First-principles data

According to optB88-vdW//rev-vdW-DF2, the CHCHCHCHCHCH* + O* → CHCHCHCHCCH* + OH* step on the (110) surface of W (remark: not checked against measurements) has a reaction energy (each species adsorbed separately) of 0.37 eV. At the optB88-vdW//rev-vdW-DF2 level, TiF4* + SiCl3* → TiF3* + SiCl3F* on Si/Ti-terminated C54-phase TiSi2(131), indexed in the a < b < c setting (remark: this method puts whole depositions too far uphill) shows a reaction energy (each species adsorbed separately) of 1.17 eV. At the optB88-vdW//rev-vdW-DF2 level, SiH4* → SiH3* + H* on the Ni-terminated (100) surface of δ-Ni2Si (b < a < c setting) with 2.9 PF3/nm² preadsorbed (slab cell with a surface area of 1.05 nm²) (remark: not checked against measurements; the layer rearranges into a higher form than its reference, and a lower one may exist) shows a reaction energy (each species adsorbed separately) of -0.16 eV. According to optB88-vdW//rev-vdW-DF2, the decomposition of surface-bound CC(O)CO to surface-bound CC(C)O and oxygen adatom on Ir(100) (remark: not checked against measurements) has a reaction energy (each species adsorbed separately) of 0.34 eV. At the optB88-vdW//rev-vdW-DF2 level, the surface reaction SiH4* → SiH3* + H* over CoSi(100) (Co/Si termination) at an acac coverage of 2.6 per nm² (1.56 nm² cell, acac: acetylacetonate) (remark: not checked against measurements) shows a reaction energy (each species adsorbed separately) of 0.51 eV. According to PBE0-D3(BJ) on r2SCAN+rVV10 geometries, the reaction Si-O + HCl → Si-Cl + H-O of one molecule with one Si-O bond in Si40O40N18C10H14 model of amorphous SiOCN with 11 at.% hydrogen (attack on Si bonded to 3 O and 1 N, cleaving one typical 1.62 Å bond to O that bridges 2 Si at 120°) (remark: the same calculation in r2SCAN+rVV10 missed its lab check on reaction energies; the glass is a bond-switching model; the attacked bond doesn't fully break) has a reaction energy (from the free gas and the empty glass, negative if favourable) of 1.37 eV. According to r2SCAN+rVV10//rev-vdW-DF2, the reaction Mo(CH3NCH2)(N(CH3)2)* → Mo(N(CH3)2)* + CH3NCH2* on Si-terminated Mo3Si(110) precovered with 14.8 Si per nm² (slab cell with a surface area of 1.35 nm²) (remark: this method puts whole depositions too far uphill; the surface itself rearranges; the layer has a lower arrangement that the search missed) has a reaction energy (each species adsorbed separately) of -0.74 eV. According to rev-vdW-DF2, the reaction Si2H6* → SiH3SiH2* + H* on Ru/Si-terminated CsCl-type RuSi(110) precovered with 6.2 CO per nm² (0.97 nm² cell) (remark: not checked against measurements; an adsorbate has partly split; an adsorbed state may be short-lived; it may split as it lands) has a reaction energy (each species adsorbed separately) of -0.75 eV.